| Compound | Case | Theory | Remark | Fluorine 1s ionisation energy referred to the adsorbate-free surface's vacuum level after calibration against a single measured line [eV] |
|---|---|---|---|---|
| am-SiO$_{2}$ with a surface F concentration of 4.1 at./nm² | surface F atom (bonded to Si, and to Hf of the adsorbate; 0.5 Å below the adsorbate-free surface's top heavy atom) beside intact adsorbed HfCl4, 0.69 nm⁻² coverage | PBEsol ΔSCF on r2SCAN+rVV10 geometries | its lab check passed, but had no case like this; one small patch, and a learned potential made the glass; the surface is metastable, as it has a lower form | 693.62 |